{"formula": "BiGe2SbSe4Te", "sg": "Cm, monoclinic", "xc": "MACE-MPA-0 (machine-learned potential)", "remark": "doubtful: the cell and its end members may not have kept one structure", "alloy formation enthalpy from the Cm parent compounds Ge2BiSbTe5 and Ge2BiSbSe5 [meV/atom]": 7.589}